At the r²SCAN+rVV10 level, a free-standing (010) film of 6 cation layers cut from monoclinic (P21/c) Hf0.5Zr0.5O2 (Hf and Zr in alternate planes, with 4 H2O taken up on each face per 27 Å² cell) (remark: not checked against measurements; some molecules are loosely bound and turn easily; sensitive to the arrangement of H) shows a mean cation Bader charge in cation layer 1 (counted from the face with the higher vacuum level) of 2.68 e, a mean cation Bader charge in cation layer 2 (counted from the face with the higher vacuum level) of 2.66 e, a mean cation Bader charge in cation layer 3 (counted from the face with the higher vacuum level) of 2.66 e, a mean cation Bader charge in cation layer 4 (counted from the face with the higher vacuum level) of 2.66 e, a mean cation Bader charge in cation layer 5 (counted from the face with the higher vacuum level) of 2.66 e and a mean cation Bader charge in cation layer 6 (counted from the face with the higher vacuum level) of 2.69 e. According to r²SCAN+rVV10, a slab model of the monoclinic ZrO2 (110) surface (P21/c, free-standing, 8 cation layers) (2x1 slab supercell without adsorbates) (remark: not checked against measurements) has a mean cation Bader charge in cation layer 1 (counted from the surface, mean of both faces) of 2.59 e, a mean cation Bader charge in cation layer 2 (counted from the surface, mean of both faces) of 2.65 e, a mean cation Bader charge in cation layer 3 (counted from the surface, mean of both faces) of 2.67 e and a mean cation Bader charge in cation layer 4 (counted from the surface, mean of both faces) of 2.67 e. At the r²SCAN+rVV10 level, a slab model of the monoclinic HfO2 (-101) surface (P21/c, free-standing, 3 cation layers) (without adsorbed species) (remark: not checked against measurements; the film left that phase as it relaxed, and what it became depends on the search) shows a mean cation Bader charge in cation layer 1 (counted from the surface, mean of both faces) of 2.59 e and a mean cation Bader charge in cation layer 2 (counted from the surface, mean of both faces) of 2.62 e.